DFT results

Q: What does HSEsol give for the (10-10) surface of MnFeSi [P-62m] (21.8 Å film)?
A: The calculated bandgap energy is 0.0 eV.

Q: What does PBEsol give for a (11-20)-oriented surface of rhombohedral ordered Cs0.8K0.2H [R-3m, No. 166] (4.3 Å thick film)?
A: The calculated bandgap energy is 2.4 eV.

Task: estimate the HSE06 result for D024 ZrPt3.
Answer: calculated bandgap energy 0.0 eV

Q: What does HSE06 give for the (010) surface of CaLa2Ni4Ga2 [C2/m] (6.2 Å film)?
A: The calculated bandgap energy is 0.0 eV.

Q: What does HSE06 give for orthorhombic PdAu4SnAs2 [Immm, No. 71]?
A: The calculated bandgap energy is 0.0 eV.

Q: What does r²SCAN+rVV10 give for the (100) surface of BaCoSi2 [Pmmn] (9.7 Å film)?
A: The calculated bandgap energy is 0.0 eV.

Q: What does HISS give for a (10-10)-oriented surface of hexagonal Zr2TiN [P6_3/mmc, No. 194] (11.0 Å thick film)?
A: The calculated bandgap energy is 0.0 eV.

Q: What does HSE06 give for a (100)-oriented surface of tetragonal Ba2SnBi2 [P4/mbm, No. 127] (21.0 Å thick film)?
A: The calculated bandgap energy is 0.0 eV.